Computed values

Tl4SiO4 (thallium orthosilicate) (P2_13) / HSE06 under pressure (with r2SCAN's cells and pressures) / volume deformation potential aV of the smallest direct HSE06 gap: 0.89 eV